We ran hybrid DFT (HSE06) on a C atom occupying an O lattice site neighboring a C atom occupying an O lattice site in m-zirconium(IV) oxide (charge -1, spin 1/2, on the O site with 4 Zr at a mean 2.21 Å and the O site with 3 Zr at a mean 2.09 Å, about C1 symmetry, nucleus: Zr with 6 O at 2.03 to 2.51 Å and 1 C at 2.26 Å, 2.26 Å from the atom with the most spin) (remark: hardly checked against measurements for such a metal; this charge is never the stable one; much of the isotropic part may be the PAW potential's error; the isotropic part is numerically unsure by about 3 MHz; the orbital term is left out, and may be large; the isotropic part lacks core polarization) and found that its A(⁹¹Zr) principal value (smallest in magnitude) is 19.5 MHz, its intermediate-magnitude principal value of the ⁹¹Zr hyperfine tensor is 25.7 MHz and its A(⁹¹Zr) principal value (largest in magnitude) is 33.1 MHz.